First-principles data

Within HSE06 on r2SCAN geometries, an H on metal at an O vacancy holding two H (charge +2) in reduced-density amorphous InGaZnO4 (ρ = 5.24 g cm⁻³) (remark: such values missed their lab check, which had only other elements; a learned potential made the glass; some sites include a lasting rearrangement of the glass) is found to have an arithmetic mean of the ²H C_Q magnitudes at 8 sites of 0.070 MHz, a minimum magnitude of the ²H quadrupolar coupling constant C_Q over 8 sites of 0.051 MHz, a ²H C_Q magnitude (max. of 8 sites) of 0.081 MHz and a SD (1σ) of abs(C_Q) for ²H over 8 sites of 0.011 MHz.

A hydroxyl's H at interstitial H (charge +1) in amorphous In-Zn-O with In:Zn = 1:3 was studied in LAK on r2SCAN geometries (remark: such values missed their lab check, which had only other elements; a learned potential made the glass; some sites include a lasting rearrangement of the glass), where its arithmetic mean of the ²H C_Q magnitudes at 15 sites equals 0.217 MHz, its minimum magnitude of the ²H quadrupolar coupling constant C_Q over 15 sites equals 0.130 MHz, its ²H C_Q magnitude (max. of 15 sites) equals 0.296 MHz, its SD (1σ) of abs(C_Q) for ²H over 15 sites equals 0.052 MHz, its ²H quadrupole coupling e²qQ/h (C_Q), average magnitude over the 3 sites with the H-bearing O bonded to 1 In and 2 Zn equals 0.252 MHz and its size of the quadrupole coupling C_Q of ²H (mean over the 9 sites where its O is bonded to 3 Zn) equals 0.212 MHz.

An H on metal at an O vacancy holding one H (charge +1) in amorphous In-Ga-O with In:Ga = 1:5 was studied in r²SCAN (remark: such values missed their lab check, which had only other elements; a learned potential made the glass; some sites include a lasting rearrangement of the glass), where its arithmetic mean of the ²H C_Q magnitudes at 6 sites equals 0.072 MHz, its minimum magnitude of the ²H quadrupolar coupling constant C_Q over 6 sites equals 0.061 MHz, its ²H C_Q magnitude (max. of 6 sites) equals 0.082 MHz and its SD (1σ) of abs(C_Q) for ²H over 6 sites equals 0.009 MHz.

Within LAK on r2SCAN geometries, an H on metal at interstitial H (charge -1) in a-In–Ga–Zn–O with cation ratio In:Ga:Zn = 2:1:1 (remark: such values missed their lab check, which had only other elements; a learned potential made the glass; some sites include a lasting rearrangement of the glass; most sites probably have a lower form) is found to have an arithmetic mean of the ²H C_Q magnitudes at 27 sites of 0.062 MHz, a minimum magnitude of the ²H quadrupolar coupling constant C_Q over 27 sites of 0.032 MHz, a ²H C_Q magnitude (max. of 27 sites) of 0.087 MHz, a SD (1σ) of abs(C_Q) for ²H over 27 sites of 0.016 MHz, a size of the quadrupole coupling C_Q of ²H (mean over the 3 sites where it's bonded to 1 In) of 0.058 MHz and a size of the quadrupole coupling C_Q of ²H (mean over the 5 sites where it's bonded to 2 In) of 0.064 MHz.

Within r²SCAN, a hydroxyl's H at interstitial H (charge -1; with two electrons trapped on metals) in a-In–Ga–Zn–O with cation ratio In:Ga:Zn = 3:1:1 (remark: such values missed their lab check, which had only other elements; a learned potential made the glass; most sites may ionize in a larger cell; most sites include a lasting rearrangement of the glass; most sites are probably less stable than at charge +1) is found to have an arithmetic mean of the ²H C_Q magnitudes at 15 sites of 0.257 MHz, a minimum magnitude of the ²H quadrupolar coupling constant C_Q over 15 sites of 0.177 MHz, a ²H C_Q magnitude (max. of 15 sites) of 0.301 MHz, a SD (1σ) of abs(C_Q) for ²H over 15 sites of 0.036 MHz, a size of the quadrupole coupling C_Q of ²H (mean over the 5 sites where its O is bonded to 2 In) of 0.276 MHz and a ²H quadrupole coupling e²qQ/h (C_Q), average magnitude over the 3 sites with the H-bearing O bonded to 2 In and 1 Zn of 0.229 MHz.

Within r²SCAN, an H on metal at an O vacancy holding two H (charge +2) in a-In–Ga–Zn–O with cation ratio In:Ga:Zn = 4:2:3 (remark: such values missed their lab check, which had only other elements; a learned potential made the glass) is found to have an arithmetic mean of the ²H C_Q magnitudes at 6 sites of 0.050 MHz, a minimum magnitude of the ²H quadrupolar coupling constant C_Q over 6 sites of 0.026 MHz, a ²H C_Q magnitude (max. of 6 sites) of 0.073 MHz and a SD (1σ) of abs(C_Q) for ²H over 6 sites of 0.020 MHz.

An H on metal at an O vacancy holding two H (charge 0) in a-In–Ga–Zn–O with cation ratio In:Ga:Zn = 1:3:6 was studied in HSE06 on r2SCAN geometries (remark: such values missed their lab check, which had only other elements; a learned potential made the glass; some sites include a lasting rearrangement of the glass), where its arithmetic mean of the ²H C_Q magnitudes at 8 sites equals 0.069 MHz, its minimum magnitude of the ²H quadrupolar coupling constant C_Q over 8 sites equals 0.046 MHz, its ²H C_Q magnitude (max. of 8 sites) equals 0.084 MHz and its SD (1σ) of abs(C_Q) for ²H over 8 sites equals 0.011 MHz.